When a Zr-on-Hf substitution (Zr_Hf) in HfI4 (hafnium iodide) (space group P2/c, #13) (12.5% Zr) is calculated with HSE06+D3, the calculated maximum gap around the Fermi energy is 2.973 eV and the calculated energy separation between the highest filled and lowest empty states is 2.973 eV.